DFT results

cubic nickel disilicide (NiSi₂) [No. 225], N bound to the Ni vacancy
functional: RPBE on rescaled r2SCAN geometries
remark: not checked against measurements
base-10 logarithm of the number of vacancies per host atom needed to bind half of the nitrogen atoms at 100 °C: -15.0
base-10 logarithm of the number of vacancies per host atom needed to bind half of the nitrogen atoms at 400 °C: -8.5
base-10 logarithm of the number of vacancies per host atom needed to bind half of the nitrogen atoms at 800 °C: -5.5